Calculated properties

- InCuMg2Ba (I4mm): GGA-PBEsol cell volume per atom 26.0 Å³ per atom
- SrBaOTe (P4/nmm), superlattice with 1/1 periodicity: SCAN (remark: doubtful: it includes the strain energy of another functional's geometry) ΔEf -2.50 eV/atom